At the MS0 level, ScBi2SeS3Cl (space group No. 8) (+1.5% equibiaxial strain in (001)) shows a calculated band gap of 2.1 eV.
According to PET-OMAD-S+D3(BJ) (machine-learned potential), HgGaBr4 (space group No. 2) (+4.5% biaxial strain parallel to (001), zero out-of-plane strain) has an energy relative to the unstrained cell of 9.174 meV/atom and a mean in-plane stress, positive in tension of 0.928 GPa.
At the r²SCAN level, ZnPtO3 (space group No. 65) shows a density of 9.182 g/cm³, a mean distance to the nearest neighbour of 1.997 Å, a lattice constant a of 7.065 Å, a lattice constant b of 10.01 Å, a lattice constant c of 3.155 Å and a mean distance from the Zn site to its 4 nearest neighbours of 2.050 Å.
At the DD-r²SCANH level, ordered Mg0.5Cd0.5S (space group No. 156) shows a calculated smallest direct gap of 3.827 eV.
According to GGA-PBEsol, ZnAc2O4 (space group No. 139) (+0.5% equibiaxial strain in (001)) has a hole mass (harmonic mean over directions) of 0.685 m_e, an energy relative to the unstrained cell of 0.478 meV/atom and a mean in-plane stress, positive in tension of 1.196 GPa.
According to r²SCAN, BaBi2In2O7 (space group R32) has a volume of 21 Å³/atom.
At the r²SCAN+rVV10 level, BaCdPt (space group No. 129) (+2.4% equibiaxial strain in (001)) shows a calculated band gap of 0.0 eV.
According to r²SCAN, PbZnS2 (space group No. 123) has an energy of formation of -0.4 eV/atom.
At the OFR2 level, MnB4 (space group Immm) shows a net moment of 0.1 μB/atom.
At the AM05 level, RuAl2 (space group No. 139) (-0.75% equibiaxial strain in (100)) shows a volume of 14 Å³/atom.
According to HSE, ErZrCo2 (space group No. 225) (-3% equibiaxial strain in (110)) has a density of states within about 0.2 eV of the Fermi level of 0.395 states/eV per atom, a spin polarisation near the Fermi level of 30.45 %, a largest spin moment on one atom of 2.748 μB, an energy relative to the unstrained cell of 22.89 meV/atom and a mean in-plane stress, positive in tension of -6.974 GPa.
According to GGA-PBEsol, Cr3Sn (space group No. 223) has a volume of 13 Å³/atom.